Within LDA, HgNb4C2As [No. 187] is found to have a DOS within ~0.2 eV of E_F of 0.335 states/eV per atom. Within AM05, Zn5Cu [No. 65] (constrained to the AgZn5 lattice) is found to have a DOS within ~0.2 eV of E_F of 0.322 states/eV per atom. AlCuHf4 [No. 123] was studied in AM05, where its DOS within ~0.2 eV of E_F equals 0.780 states/eV per atom. Within SG4, ZrScP2 [No. 166] (+2.4% [0001] uniaxial strain, lateral dimensions fixed) is found to have a DOS within ~0.2 eV of E_F of 0.384 states/eV per atom, a mean Fermi velocity ⟨v_F⟩ of 6.215 10⁵ m/s, a strain energy of 5.837 meV per atom and a σ (uniaxial, tension positive) of 4.418 GPa. Ag4TeS5 [No. 87] (2.5 GPa) was studied in PBEsol, where its DOS within ~0.2 eV of E_F equals 0.453 states/eV per atom. Within TM, Ni3Ca2As [No. 166] is found to have a DOS within ~0.2 eV of E_F of 0.565 states/eV per atom. Sn5GeSi4 [Cm] was studied in optPBE-vdW, where its DOS within ~0.2 eV of E_F equals 0.030 states/eV per atom. AlYI [No. 164] was studied in LDA, where its DOS within ~0.2 eV of E_F equals 0.382 states/eV per atom. Within PBEsol, Ir2MgSi2 [No. 59] is found to have a DOS within ~0.2 eV of E_F of 0.292 states/eV per atom. Within WC, Cd3Nb [No. 221] is found to have a DOS within ~0.2 eV of E_F of 0.425 states/eV per atom, a mean Fermi velocity ⟨v_F⟩ of 4.762 10⁵ m/s, a Hill-averaged shear modulus G_H of 54.94 GPa, a Young's modulus (Voigt–Reuss–Hill average) of 141.6 GPa, a C11 of 160.5 GPa and a C12 of 87.49 GPa. Ga2Lu6N [No. 225] was studied in PBEsol, where its DOS within ~0.2 eV of E_F equals 0.768 states/eV per atom, its Hill-averaged shear modulus G_H equals 49.00 GPa, its Young's modulus (Voigt–Reuss–Hill average) equals 120.8 GPa, its C11 equals 133.4 GPa, its C12 equals 46.00 GPa and its C44 equals 52.87 GPa. Within mBEEF, Ga2Ni4YLa [No. 187] is found to have a DOS within ~0.2 eV of E_F of 0.603 states/eV per atom. Within SCAN, CuNiRh4 [No. 156] (remark: doubtful: the cell isn't fully relaxed) is found to have a DOS within ~0.2 eV of E_F of 1.164 states/eV per atom, a spin polarisation near the Fermi level of -3.86 % and a largest local magnetic moment (spin contribution) of 1.006 Bohr magnetons. Within LDA (VWN), Zr4C [No. 221] is found to have a DOS within ~0.2 eV of E_F of 1.207 states/eV per atom. PtFeB2 [No. 38] was studied in PBEsol, where its DOS within ~0.2 eV of E_F equals 0.434 states/eV per atom, its mean Fermi velocity ⟨v_F⟩ equals 3.284 10⁵ m/s, its spin polarisation near the Fermi level equals -15.68 % and its largest local magnetic moment (spin contribution) equals 1.186 Bohr magnetons. SbTeSe3 [P21/m] (at 4.5 GPa) was studied in OFR2, where its DOS within ~0.2 eV of E_F equals 0.159 states/eV per atom.